{"formula": "amorphous HfO₂ surface bearing 6.7 OH groups per nm²", "case": "reaction [C4H9S]* + HfCp(OMe)3 → OMe* + [C4H9S]Hf(C5H5)(OMe)2 (HfCp(OMe)3 = (cyclopentadienyl)trimethoxohafnium) at a full inhibitor layer of butanethiol (bound by BuSH + OH* → C4H9S* + H2O; 3.3 per nm²), 10 Pa gas pressure, 1.19 nm² cell", "xc": "transition-state theory on optB88-vdW//r2SCAN+rVV10", "remark": "not checked against measurements; from a constrained structure, not a true saddle; in the adsorbed product the ligand only bridges to the surface; one patch of a glass that a learned potential made; with estimated vibrations", "log10 of the net turnover frequency in s⁻¹ at 150 °C, neglecting competing reactions": -1.0, "log10 of the net turnover frequency in s⁻¹ at 250 °C, neglecting competing reactions": -2.2, "log10 of the net turnover frequency in s⁻¹ at 350 °C, neglecting competing reactions": -2.9}
{"formula": "disordered RuO2 layer on Ru(0001), with 3.8 OH per nm² (a model of ruthenium's native oxide), carrying the product of O-H* + MoO2Br2 → O-MoO2Br* + HBr", "case": "reaction MoO2Br* + H2 → MoHO2* + HBr, 10 Pa gas pressure, 1.57 nm² cell", "xc": "transition-state theory on optB88-vdW//r2SCAN+rVV10", "remark": "not checked against measurements; its electronic state is in doubt; one patch of a glass that a learned potential made", "log10 of the net turnover frequency in s⁻¹ at 150 °C, neglecting competing reactions": -13.6, "log10 of the net turnover frequency in s⁻¹ at 250 °C, neglecting competing reactions": -10.6, "log10 of the net turnover frequency in s⁻¹ at 350 °C, neglecting competing reactions": -8.5, "log10 of the net turnover frequency in s⁻¹ at 450 °C, neglecting competing reactions": -7.0}